{"formula": "reaction Mo(CH2CHCH2)Cp(CO)2* → Mo(CH2CHCH2)(CO)2* + (Cp)* on Mo(110) precovered with 4.6 H per nm²", "case": "surface cell area 1.75 nm²", "xc": "rev-vdW-DF2", "remark": "this method missed its lab check on clean surfaces' barriers; DFT didn't follow the whole path", "energy of the transition state relative to the gas-phase reactant [eV]": -3.20}
{"formula": "the reaction Ru(acac)3* → Ru(acac)2* + acac* on Ru(0001) precovered with 5.0 H per nm²", "case": "1.59 nm² cell, acac: acetylacetonate", "xc": "optB88-vdW//rev-vdW-DF2", "remark": "the same calculation in rev-vdW-DF2 missed its lab check on clean surfaces' barriers; the search may have missed a lower arrangement of the layer; any barrier to entering the layer is left out; DFT didn't follow the whole path", "energy of the transition state relative to the gas-phase reactant [eV]": -2.70}
{"formula": "elementary step Si₂H₆* → SiH₃SiH₂* + H* on Cl-covered Rh(111) with 6.0 preadsorbed Cl atoms per nm²", "case": "surface cell area 1.01 nm²", "xc": "RPBE//rev-vdW-DF2", "remark": "the saddle has no imaginary mode on a rigid slab; the saddle is mainly another motion than the bond's breaking", "energy of the transition state relative to the gas-phase reactant [eV]": 0.40}